First-principles data

Compound	Space group	System	Functional	Remark	Result
Nb4S3Se4Te	Cm	-	r2SCAN+D3(BJ)	-	ρ$_{calc}$ 5.750 g/cm³; average distance from each atom to its closest neighbor 2.531 Å; cell length a 26.35 Å; unit-cell edge length b 3.440 Å; c lattice constant 5.955 Å; cell angle beta (conventional cell) 102.7 degrees
Cd$_{4}$STe$_{2}$Se	Pmm2	-	GGA-PBEsol	doubtful: it includes the strain energy of another functional's geometry	mixing enthalpy with respect to Pmm2 Cd$_{4}$SSe$_{3}$ and Pmm2 Cd$_{4}$STe$_{3}$ 11.55 meV/atom
Ta$_{3}$NbN$_{4}$	Cmm2	sulfur dopant on a nitrogen site (next to 2 Nb and 4 Ta), 6.25% S substitution	GGA-PBE	-	computed E$_{LUMO}$ − E$_{HOMO}$ 0.000 eV
MgAgAs-type ScAuSn(110) slab	-	6.8 Å thick film	PET-MAD-S 1.6 (machine-learned potential)	-	specific surface energy 1.4 J m⁻²
Cd$_{2}$Zn$_{3}$S$_{4}$Se	R3m	-	GGA-PBE	-	C13 37.83 GPa; C33 111.8 GPa; C44 19.53 GPa
SiGe$_{3}$N$_{4}$O$_{2}$	P1	-	GGA-PBEsol	-	cell length a 5.058 Å; unit-cell edge length b 5.430 Å; c lattice constant 5.435 Å
KRbH$_{2}$	P4/mmm	-	GGA-PBEsol	-	low-frequency dielectric constant 9
Sr2ZnN2	I4/mmm	Sc substituting for Sr, 1 in 10	r²SCAN	-	ΔE$_{sub}$ -0.6 eV
CaSb$_{2}$(010) slab	P2$_{1}$/m	10.7 Å thick film	PBE+D3(BJ)	doubtful: it includes the strain energy of another functional's geometry	specific surface energy 0.9 J m⁻²
B6P5N	-	sheet	GGA-PBEsol	doubtful: the cell and its end members may not have kept one structure	mixing energy relative to isostructural BN and BP sheets 151.5 meV/atom
Ge$_{4}$Si	C2/m	neutral vacant germanium site (site 4 of 4), periodic cell with 30 atoms	GGA-PBEsol	-	average nearest-neighbor outward relaxation at the defect site -0.372 Å; maximum displacement of a host atom from its unrelaxed position 0.453 Å
HfVO4	P21/c	(001) surface, 15.3 Å film	GGA-PBEsol	-	electron work function 4.2 eV
LuGaAl$_{2}$O$_{6}$	R3	neutral aluminum-on-gallium antisite, periodic cell with 40 atoms	SCAN	-	computed widest gap in the density of states around E$_{F}$ 5.070 eV; computed E$_{LUMO}$ − E$_{HOMO}$ 5.070 eV
Ca2NCl	R-3m	O substituting for N, 1 in 7	MACE-MPA-0+D3(BJ) (machine-learned potential)	-	ΔE$_{sub}$ -3.4 eV
Cu$_{2}$InAlO$_{4}$	P$\bar{3}$m1	-	GGA-PBEsol	doubtful	incompressibility 151 GPa
In$_{4}$AlP$_{3}$As$_{2}$(010) slab	Cm	8.3 Å thick film	DFT-LDA	doubtful: it includes the strain energy of another functional's geometry	specific surface energy 0.8 J m⁻²